Computed values

We ran DFT (r2SCAN) on tetragonal CaIr2SiGe (space group I4mm) and found that its basal-plane ρ_e-ph at 300 K is 16.22 uOhm cm, its e-ph resistivity at 300 K (I ∥ c) is 9.966 uOhm cm, its electron-phonon coupling constant λ is 0.226 and its electron mean free path at 300 K is 14.16 nm.

Measurements on unstrained Ta2AlC (P63/mmc) find a resistivity of 23 μΩ cm (273 K). We ran DFT (PBEsol) on rhombohedral Ta2AlC (space group R3m) (cell parameters taken from V2AlC) and found that its basal-plane ρ_e-ph at 300 K is 5.266 uOhm cm, its e-ph resistivity at 300 K (I ∥ c) is 28.29 uOhm cm, its electron-phonon coupling constant λ is 0.227 and its electron mean free path at 300 K is 18.03 nm.